Simulation summary

compound; space group; system; theory; remark; result
CuMgP; F-43m; -; r2SCAN meta-GGA; without LO-TO splitting; top optical phonon 334 cm⁻¹
Bi2MgTe4; R-3m; -; DFT-LDA; -; volume 31.0 Å³ per atom
IrRbSe2; R-3m; -; PET-OMat-S+D3(BJ) (machine-learned potential); without LO-TO splitting; top optical phonon 216 cm⁻¹
Bi2MgSr2; Cmc2_1; -; r²SCAN+D3(BJ); doubtful: it includes the strain energy of another functional's geometry; energy of formation -0.96 eV per atom
Zn2Ag2Eu; I4/mmm; -; SevenNet-l3i5 (machine-learned potential); -; "shear modulus (Hill average) 12.91 GPa; Young's modulus (Hill average) 35.98 GPa; elastic constant C11 61.40 GPa; elastic constant C12 48.91 GPa; elastic constant C13 54.20 GPa; elastic constant C33 79.78 GPa"
TaSn2ScO6; Amm2; -; PET-MAD-S 1.6+D3(BJ) (machine-learned potential); without LO-TO splitting; top optical phonon 740 cm⁻¹
VYOSe2; C2/m; at 2.5 GPa; DFT (PBEsol); -; "density of states within about 0.2 eV of the Fermi level 0.717 states/eV per atom; spin polarisation near the Fermi level 95.09 %; largest spin moment on one atom 1.716 μB"
BaNaSF; P4/nmm; -; r²SCAN+D3(BJ); without LO-TO splitting; top optical phonon 327 cm⁻¹
HgKCsO2; I4mm; keeping the CsRbHgO2 lattice; HSE06 hybrid DFT; -; computed smallest direct gap 3.444 eV
TlCdCsCl6; P312; (0001) in-plane biaxial strain of +1.5%, no out-of-plane cell relaxation; DFT (PBEsol); -; "energy relative to the unstrained cell 2.072 meV/atom; mean in-plane stress, positive in tension 0.635 GPa"
Nb5Mo; Cmmm; -3.6% uniaxial strain along [010]; MACE-MPA-0 (machine-learned potential); -; "energy relative to the unstrained cell 3.239 meV/atom; uniaxial stress, positive in tension -2.291 GPa"
NbHfC; R3m; -; PET-OMAD-S (machine-learned potential); -; lowest optical phonon at the zone centre (negative if imaginary) 152.3 cm⁻¹
Cs2SeN2; R-3m; -; MS-PBEl; -; mean electron mass 1.51 electron masses
Li2RbSb; Amm2; -; r2SCAN meta-GGA; doubtful; hole mass (harmonic mean over directions) 0.448 m_e
Cs5RbAu2Br4; C2; -; DFT (PBEsol); -; static permittivity 6.0
NbHfLuO6; P-31c; -; HSE06+BSE; doubtful; "binding energy of the lowest direct exciton 1.041 eV; energy of the lowest bright exciton 4.272 eV; refractive index at 589 nm with excitons 2.180"